DFT results

crystal & symmetry & case & theory & remark & result & experiment \\
\hline
KLiNbCl6 & F-43m, cubic & - & DFT (PBEsol) & - & theoretical density 2.611 g/cc; average nearest-neighbor distance 2.615 Å; cell parameter a 9.635 Å; average distance from the Nb site to its 6 nearest neighbors 2.389 Å & - \\
V3PdCd8 & P4/mmm, tetragonal & - & DFT (PBE) & not the ground state & theoretical density 8.258 g/cc; average nearest-neighbor distance 2.975 Å; cell parameter a 4.280 Å; c lattice constant 12.72 Å; average distance from the Cd site to its 12 nearest neighbors 3.025 Å & - \\
Au & Im-3m & - & DFT (PBE) & - & theoretical density 18.16 g/cc; average nearest-neighbor distance 2.860 Å; cell parameter a 3.303 Å; average distance from the Au site to its 8 nearest neighbors 2.860 Å & Au (fcc, Fm-3m): density = 19.32 g/cm³ (273 K) \\
AlGaPAs & I212121, orthorhombic & - & DFT (PBEsol) & - & theoretical density 3.911 g/cc; average nearest-neighbor distance 2.393 Å; cell parameter a 5.559 Å; b-axis lattice constant 5.561 Å; c lattice constant 22.26 Å & - \\
h-ScN & P63/mmc & - & DFT (PBEsol) & - & theoretical density 3.727 g/cc; average nearest-neighbor distance 2.131 Å; cell parameter a 3.691 Å; c lattice constant 4.454 Å; average distance from the Sc site to its 4 nearest neighbors 2.155 Å & ScN (phase not stated): density = 4.21 g/cm³ (theoretical density, cubic) \\
Cu2PbP2Cl2 & Fmm2 & - & PBE+D3(BJ) & - & theoretical density 5.029 g/cc; average nearest-neighbor distance 2.326 Å; cell parameter a 6.680 Å; b-axis lattice constant 6.760 Å; c lattice constant 13.66 Å; average distance from the Pb site to its 4 nearest neighbors 2.810 Å & - \\
ScCu2GaO4 & P-31m & - & DFT (PBEsol) & - & theoretical density 5.416 g/cc; average nearest-neighbor distance 1.882 Å; cell parameter a 5.346 Å; c lattice constant 11.36 Å & - \\
BaCaHg2O4 & P4/mmm, tetragonal & - & DFT (PBE) & - & theoretical density 7.703 g/cc; average nearest-neighbor distance 2.383 Å; cell parameter a 4.468 Å; c lattice constant 6.938 Å; average distance from the Hg site to its 4 nearest neighbors 2.234 Å & - \\
Ga4AlAs5 & I-4m2, tetragonal & - & DFT (PBE) & - & theoretical density 4.775 g/cc; average nearest-neighbor distance 2.485 Å; cell parameter a 4.063 Å; c lattice constant 28.67 Å; average distance from the As site to its 4 nearest neighbors 2.486 Å & - \\
Ag2IBr & P4/mmm, tetragonal & - & DFT (PBE) & - & theoretical density 6.755 g/cc; average nearest-neighbor distance 3.211 Å; cell parameter a 3.743 Å; c lattice constant 7.412 Å; average distance from the Ag site to its 14 nearest neighbors 3.446 Å & - \\
TiVO4 & I-4m2, tetragonal & Imm2 starting structure & DFT (PBEsol) & - & theoretical density 4.122 g/cc; average nearest-neighbor distance 1.909 Å; cell parameter a 3.743 Å; c lattice constant 9.361 Å; shortest distance between vanadium and a neighbouring atom 1.901 Å & - \\
RuPtPdNi & Pmmm, orthorhombic & - & DFT (PBEsol) & - & theoretical density 14.28 g/cc; average nearest-neighbor distance 2.663 Å; cell parameter a 3.764 Å; b-axis lattice constant 3.770 Å; c lattice constant 3.780 Å; average distance from the Ru site to its 12 nearest neighbors 2.667 Å & - \\
Pt3Au & Pm-3m, cubic & - & DFT (PBEsol) & - & theoretical density 21.02 g/cc; average nearest-neighbor distance 2.795 Å; cell parameter a 3.953 Å; average distance from the Pt site to its 12 nearest neighbors 2.795 Å & - \\
CaMgBiF & P4/nmm & - & r2SCAN meta-GGA & - & theoretical density 5.423 g/cc; average nearest-neighbor distance 2.668 Å; cell parameter a 4.391 Å; c lattice constant 9.287 Å; average distance from the Mg site to its 8 nearest neighbors 3.003 Å & - \\
Cs2AuGaI6 & P4/mmm, tetragonal & - & r2SCAN meta-GGA & - & theoretical density 5.431 g/cc; average nearest-neighbor distance 3.095 Å; cell parameter a 5.816 Å; c lattice constant 11.69 Å; average distance from the Ga site to its 6 nearest neighbors 2.854 Å & - \\
CSi2O6 & C2, monoclinic & - & DFT (PBEsol) & - & theoretical density 2.947 g/cc; average nearest-neighbor distance 1.484 Å; cell parameter a 7.549 Å; b-axis lattice constant 4.829 Å; c lattice constant 5.076 Å; conventional unit cell angle β 91.17 deg & - \\
In2AlAsSb2 & P3m1, trigonal & - & DFT (PBE) & - & theoretical density 4.974 g/cc; average nearest-neighbor distance 2.673 Å; cell parameter a 4.494 Å; c lattice constant 10.97 Å; average distance from the Al site to its 4 nearest neighbors 2.669 Å & - \\
TaSi3C4 & P3m1, trigonal & - & DFT (PBEsol) & - & theoretical density 5.750 g/cc; average nearest-neighbor distance 1.917 Å; cell parameter a 3.146 Å; c lattice constant 10.55 Å; average distance from the Ta site to its 4 nearest neighbors 2.063 Å & - \\
GaAl2P3 & P3m1, trigonal & - & DFT (PBEsol) & - & theoretical density 2.946 g/cc; average nearest-neighbor distance 2.363 Å; cell parameter a 3.862 Å; c lattice constant 9.455 Å; average distance from the P site to its 4 nearest neighbors 2.364 Å & - \\
AlSc3N4 & Pmmm, orthorhombic & - & DFT (PBEsol) & - & theoretical density 4.285 g/cc; average nearest-neighbor distance 2.157 Å; cell parameter a 3.092 Å; b-axis lattice constant 4.423 Å; c lattice constant 6.173 Å; average distance from the Al site to its 6 nearest neighbors 2.150 Å & - \\
Pb2Zn3SeTe4 & Imm2, orthorhombic & - & DFT-LDA & - & theoretical density 6.290 g/cc; average nearest-neighbor distance 2.699 Å; cell parameter a 4.270 Å; b-axis lattice constant 4.363 Å; c lattice constant 34.01 Å; average distance from the Pb site to its 4 nearest neighbors 3.017 Å & - \\
NbZrWN3 & I4mm, tetragonal & - & DFT (PBE) & - & theoretical density 10.24 g/cc; average nearest-neighbor distance 2.171 Å; cell parameter a 3.149 Å; c lattice constant 13.40 Å; average distance from the W site to its 6 nearest neighbors 2.227 Å & - \\
Al2Se3 & P61 & - & DFT (PBEsol) & - & theoretical density 3.991 g/cc; average nearest-neighbor distance 2.394 Å; cell parameter a 6.812 Å; c lattice constant 18.07 Å; mean radius of the first coordination shell around the aluminum site 2.469 Å & Al2Se3 (α): density = 3.91 g/cm³ \\
ZnSiN2 & R3m, rhombohedral & - & DFT-LDA & - & theoretical density 4.958 g/cc; average nearest-neighbor distance 1.765 Å; cell parameter a 3.033 Å; c lattice constant 15.32 Å; average distance from the Si site to its 4 nearest neighbors 1.805 Å & - \\